Compound  Case  Method  Shortest adsorbate–surface N–Ru distance (N of the adsorbate, Ru of the surface) [angstrom]  Minimum interatomic distance between Hf of the adsorbed molecule and S of the inhibitor layer [angstrom]  Hf height of the precursor above the pristine layer's top heavy atom [angstrom]  Bader charge of the adsorbate [e]
pristine Ru(0001)  tetrakis(dimethylamido)hafnium adsorbed on a full inhibitor layer of thiophene (bound by thiophene → C4H4S*; 2.5 per nm²), less one molecule per cell,, 1.57 nm² cell  r2SCAN+rVV10  2.33  2.66  1.8  0.12